Calculated properties

Calculations on a two-dimensional crystal of Hf2S8SnZr (space group C2/m) (thickness of 3 layers) with HSE12 yield a computed energy band gap of 2.02 eV.